[r2SCAN+rVV10] non-crystalline SiO2 carrying 4.1 OH per nm² of surface, Cl atom (bonded to In; one of 2 alike) of intact adsorbed InCl3, adsorbate coverage of 0.69 per nm² (remark: one small patch, and a learned potential made the glass; the surface is metastable, as it has a lower form): bond length d(Cl-In) = 2.30 Å, vertical distance above the highest heavy atom of the adsorbate-free surface = 2.6 Å
[r2SCAN+rVV10] clean InP(110) slab, Cl atom (bonded to In of the surface) of the adsorbed product of the step HfCl4 → HfCl3* + Cl*, adsorbate coverage of 0.68 per nm² (remark: the product may have lower forms): Cl–In bond length to the surface = 2.38 Å, vertical distance above the highest heavy atom of the adsorbate-free surface = 1.6 Å